* Ag7Al (space group Fm-3m): DFT-HSE06 DOS within ~0.2 eV of E$_F$ 0.141 states/eV per atom
* trigonal Al$_3$Cu$_2$Co (space group P$\bar{3}$m1): DFT-PBEsol DOS within ~0.2 eV of E$_F$ 0.293 states/eV per atom
* rhombohedral Ti$_5$Si (space group R32), under 5 GPa pressure: DFT-PBEsol DOS within ~0.2 eV of E$_F$ 0.922 states/eV per atom
* tetragonal Sb$_4$GaN$_4$As (space group I$\bar{4}$m2): MS0 (remark: doubtful) DOS within ~0.2 eV of E$_F$ 0.335 states/eV per atom
* rhombohedral CuPdLa$_2$O$_6$ (space group R$\bar{3}$), ε$_{biax}$ = +1% in the (0001) plane: DFT-r2SCAN DOS within ~0.2 eV of E$_F$ 0.420 states/eV per atom, strain-induced change in total energy 1.994 meV atom⁻¹, mean in-plane normal stress in the tension-positive convention 2.775 GPa
* cubic Rh$_7$Ti (space group Fm$\bar{3}$m), (110) in-plane biaxial strain of +2%, no out-of-plane cell relaxation: DFT-r2SCAN (remark: doubtful: the k-mesh, or the interpolation on it, may be too coarse) DOS within ~0.2 eV of E$_F$ 0.910 states/eV per atom
* monoclinic Zr$_2$PtSe$_3$Te$_2$S (space group Cm): rev-vdW-DF2 DOS within ~0.2 eV of E$_F$ 0.397 states/eV per atom
* Ba3Zn2Sn4 (space group C2/m), +2% biaxial strain in the (001) plane, other dimensions held: optB88-vdW DOS within ~0.2 eV of E$_F$ 0.242 states/eV per atom
* Sn2Te3 (space group R-3m), +3.6% biaxial strain in the (0001) plane: LDA (VWN) DOS within ~0.2 eV of E$_F$ 0.560 states/eV per atom
* orthorhombic W$_2$MoC (space group Cmcm): DFT (LDA) DOS within ~0.2 eV of E$_F$ 0.571 states/eV per atom
* Ru2Co2Ni3 (space group Cmmm): DFT-HSE06 DOS within ~0.2 eV of E$_F$ 0.309 states/eV per atom, degree of spin polarisation around E$_F$ -17.43 %, largest local spin magnetic moment μ$_{spin}$ 2.201 μB
* hexagonal InHf$_4$C$_2$Sb (space group P$\bar{6}$m2), under 2.5 GPa pressure: DFT-HSE06 (remark: doubtful: the average over energy may be far from the value at the Fermi level itself, and can even change the other way) DOS within ~0.2 eV of E$_F$ 0.248 states/eV per atom